ZnAg3La4 (P4/mmm), at 4 GPa / PET-OMAD-S (machine-learned potential) (remark: doubtful: it relaxed to a cell whose proportions differ from the given one's by over 8%) / lowest optical phonon at the zone centre (negative if imaginary): 39.66 cm⁻¹
MgCaAsCl (R-3m) / r2SCAN+D4 / theoretical smallest direct gap: 3.022 eV
ordered HfTa0.5Nb0.5N2 (P3m1) / MACE-MPA-0 (machine-learned potential) / volume: 11.2 Å³/atom
Mg2Zn4Se4TeS (Cm) / PET-MAD-S 1.6 (machine-learned potential) / lowest optical phonon at the zone centre (negative if imaginary): 47.27 cm⁻¹
Ga2NiRhSr (I-4m2) / PET-OMat-S (machine-learned potential) (remark: without LO-TO splitting) / highest zone-center phonon frequency: 248 cm-1
ordered Ba0.25Ca0.75S (P4/mmm) / TASK / theoretical smallest direct gap: 3.465 eV
LiSrP (P63/mmc) / DFT-r2SCAN / formation energy: -1.16 eV/atom
ordered Ga0.75Al0.25Sb0.75As0.25 (Cm) / MACE-MPA-0 (machine-learned potential) / volume: 28.2 Å³/atom
ZnCdOS (Cc) / MACE-MPA-0+D3(BJ) (machine-learned potential) / bulk modulus: 88 GPa
Al2ZnW (I-4m2), +1% biaxial strain in the (001) plane / PET-OMat-S (machine-learned potential) / volume: 15.1 Å³/atom
CaMgSeS (Amm2), -2.4% uniaxial strain along [010] / MACE-MPA-0 (machine-learned potential) / energy relative to the unstrained cell: 2.769 meV/atom / uniaxial stress, positive in tension: -1.529 GPa
Pb3Sn3SeS5 (Cm), +1.5% biaxial strain in the (100) plane / DFT-HSE06 (remark: without LO-TO splitting) / highest zone-center phonon frequency: 241 cm-1